formula & space group & system & functional & remark & result \\
\hline
4H-niobium diselenide & - & sodium-for-niobium substitution (site 1 of 3), 1 in every 16 substituted & HSE06+D3(BJ) & doubtful: the cells may differ in a second way, such as a distortion that only some of them made, so their differences needn't come from the stated change & electronic density of states near the Fermi level (within about 0.4 eV) 0.459 states/eV per atom \\
Pt5Se8Te2 & P3m1 & neutral Se vacancy (site 8 of 8), 45-atom cell & r²SCAN+D3(BJ) & - & average outward displacement of the defect's nearest neighbors 0.035 angstrom; largest atomic shift in the host crystal 0.204 angstrom \\
tetragonal KSb4F13 & No. 82 & neutral fluorine vacancy (site 3 of 4), 36-site supercell & DD-r²SCANH & doubtful & computed largest Eg near the Fermi energy 4.513 eV \\
orthorhombic Au8In2Ge(001) & No. 71 & d_slab = 5.9 Å & r2SCAN meta-GGA & - & surface energy γ 0.8 J m⁻² \\
monoclinic Ba2InGaO5 & No. 8 & - & DFT-LDA & doubtful: it includes the strain energy of another functional's geometry & mixing energy relative to Ba2In2O5 and Ba2Ga2O5 in the C2/m structure 15.45 meV per atom \\
orthorhombic Zr2CuSi4 & No. 63 & - & MS-B86bl & - & electronic density of states near the Fermi level (within about 0.4 eV) 0.271 states/eV per atom \\
triclinic In5Ga2As7 & No. 1 & neutral gallium-on-indium antisite defect (site 5 of 5), 28-site supercell & TM & - & computed E_LUMO − E_HOMO 0.029 eV \\
triclinic MgCu3Zn9 & No. 2 & neutral copper vacancy (next to 10 Zn), 26-site supercell & HSE06 hybrid DFT & - & electronic density of states near the Fermi level (within about 0.4 eV) 0.213 states/eV per atom \\
trigonal CdHg3Zn2S6 & No. 156 & neutral sulfur-on-mercury antisite defect (site 3 of 3), 36-site supercell & HSE06 hybrid DFT & - & average outward displacement of the defect's nearest neighbors -0.096 angstrom; largest atomic shift in the host crystal 0.533 angstrom \\
cubic ZrAuAl & No. 216 & - & r2SCAN meta-GGA & - & compression modulus 127 GPa \\
Sn2PbGeSeTe3 & Pm & - & PET-MAD-S 1.6 (machine-learned potential) & - & compression modulus 30 GPa \\
monoclinic Sr3In2As4 & No. 12 & - & r2SCAN meta-GGA & - & formation energy -1.0 eV per atom \\